DFT results

initially bare Cu(110), then modified (added Br: 8.4 per nm²), recoil ejection of Br from the surface, kick along the outward normal to the Br atom, which has 5 Br-Cu bonds to the surface and lies 0.16 Å below the highest atom, 0.72 nm² cell at 0 K | r2SCAN molecular dynamics (remark: not checked against measurements; may be off, as the trajectory didn't conserve energy well) | outward kinetic energy left to the Br once it has escaped (estimated after a recoil of 3.157 eV): 0.02 eV